| formula | symmetry | theory | optical reflectivity R at 450 nm [%] | optical reflectivity R at 550 nm [%] | optical reflectivity R at 633 nm [%] | optical reflectivity R at 650 nm [%] |
|---|---|---|---|---|---|---|
| Sc2Mg5Zn | Amm2 | DFT-r2SCAN | 51 | 61 | 63 | 63 |
| AlZnMg₁₄O₁₆ | Pmmm | DFT-r2SCAN | 4 | 3 | 19 | 20 |
| Au₃Cu₄Pd₄ | Immm | DFT-r2SCAN | 52 | 58 | 64 | 65 |
| Ni₁₆Mn₆As₇ | Fm3̄m | DFT-r2SCAN | 48 | 48 | 52 | 53 |
| Mo2Fe3Si | P63/mmc | DFT-r2SCAN | 54 | 57 | 60 | 61 |
| AlTa₂B | P6₃/mmc | DFT-r2SCAN | 39 | 44 | 46 | 47 |
| CuPdCaAs₂ | I4̄m2 | DFT-r2SCAN | 42 | 45 | 48 | 48 |
| Au₃Pd₄Mn | I4/mmm | DFT-r2SCAN | 57 | 58 | 60 | 60 |